Mg_W substitutional defect in amorphous WSi2, average over sites / DFT (r2SCAN) (remark: not checked against measurements; a learned potential made the glass) / substitutional energy with respect to bulk magnesium and bulk tungsten: 1.30 eV
1L SnSiSSe (SnS-type, top Si/S, bottom Sn/Se), diagonally polarized form, fully relaxed / DFT (LDA) (remark: not checked against measurements; the gap closes away from the polar form, so it's sensitive to the k-mesh) / E_tot w.r.t. the polar form: 67.97 meV per 4-atom cell
α-Ga2O3 (R-3c) with F/(F+O) = 4.17% (2.6×10²¹ cm⁻³), neutral dopants arranged periodically, cell fixed to the undoped r2SCAN cell / DFT (r2SCAN) (remark: not checked against measurements) / average relative change in lattice parameter for an unconstrained cell: 0.685 % / Δc/c upon cell relaxation: 0.620 % / stress-free strain perpendicular to c: 0.717 % / linear lattice dilation per unit dopant density: 2.64 Å^3 / theoretical lattice-strain component of ΔEg upon doping: -0.231 eV
carbon on the gallium site near the Al2O3/GaN(0001) interface, Al2O3/GaN interface 1, gallium-polar (0001) orientation of the GaN, 1.3 Å into the GaN / hybrid DFT (HSE06) (remark: one site in one model; shallow levels aren't counted) / stable charge state at the VBM of GaN: 1 e / stable charge state at the CBM of GaN: 0.00 e
H_i defect in amorphous In-Si oxide, cation ratio In:Si = 5:1, mean over samples, EF = Ec, versus ½H2 / DFT (r2SCAN) (remark: a learned potential made the glass; the activation energy is too high, to judge by measurements on In-Ga-Zn oxides) / formation plus migration energy for long-range diffusion, from the lowest-energy site, charge state +1: -0.08 eV
indium gallium oxide (amorphous, 1 In per 2 Ga), In atom (bonded to 5 O; 3.80 Å from the defect) at an O vacancy (charge +2; the missing O was bonded to 2 In and 2 Ga; nearest metals Ga at 2.3 Å, In at 2.4 Å, Ga at 2.4 Å, In at 2.4 Å and Ga at 3.3 Å) / DFT (r2SCAN) (remark: such values missed their lab check, which had only other elements; a learned potential made the glass) / ¹¹⁵In NQCC (C_Q): -78 MHz / asymmetry parameter of the nuclear quadrupole interaction: 0.61
the reaction Ir(EtCp)(CO)2* → Ir(EtCp)(CO)* + CO* on Ir(111) precovered with 5.6 NH per nm², 1.61 nm² cell / optB88-vdW//rev-vdW-DF2 (remark: the same calculation in rev-vdW-DF2 missed its lab check on clean surfaces' barriers; the layer has a lower arrangement that the search missed; the barrier may be too high, as the path starts above the reactants' lowest state; the layer rearranges into a higher form than its reference, and a lower one may exist; the search may have missed a lower arrangement of the layer) / apparent activation energy relative to the gas-phase reactant: -1.59 eV
α-cristobalite SiO2(101) surface with 4.9 single silanol groups per nm², band of the Hf-O stretch of OH bonded to Hf (mixed with the motion of the slab's own bonds; the highest in wavenumber of 3 such; one mode per cell) at the reacting site before the step Hf-O-H* + GaMe3 → Hf-O-GaMe2* + CH4 (earlier: HfCl4 binds at O-H and loses Cl as HCl, then H2O replaces the grafted group's Cl with OH, releasing HCl (three times)), supercell cross-section 1.6 nm² / DFT-PBEsol (remark: such values missed their lab check in r2SCAN+rVV10; less sure, as it couples to atoms that were held) / harmonic frequency ω: 698 cm-1
baddeleyite (ZrO2), vacancy–silicon complex (VO–SiZr), charge +1, spin 1/2, on the O site with 3 Zr at a mean 2.09 Å, about C1 symmetry, nucleus: Zr with 6 O at 2.03 to 2.29 Å, with the most spin / PBEsol on HSE06 geometries (remark: this charge is never the stable one) / Voronoi spin population of the atom: 0.311 electrons
pre-reactive complex of the abstraction CoH(PF3)4 + H → Co(PF3)4 + H2 in the gas phase, doublet state / PW6B95-D3(BJ)//ωB97X-D3(BJ) (ωB97X-V for some structures) (remark: not checked against measurements) / enthalpy change from the free reactants at 298 K: -85.1 kJ/mol
Ge_Ta substitutional defect in amorphous Ta50C25N25, average over sites / RPBE on r2SCAN geometries (remark: not checked against measurements; a learned potential made the glass) / substitutional energy with respect to bulk germanium and bulk tantalum: 2.78 eV
ordered Hf0.5Zr0.5O2 (#7), hydrogen–tantalum complex (H(i)–Ta(Hf)), total spin moment of 1 μB in the -1 charge state and 0 μB in the -2 charge state, with a metastable structure in the -2 charge state / hybrid DFT (HSE06) (remark: a lower electronic state was found; such energies were too low in their lab check) / vertical photoionization energy for electron emission from charge state -2: 1.74 eV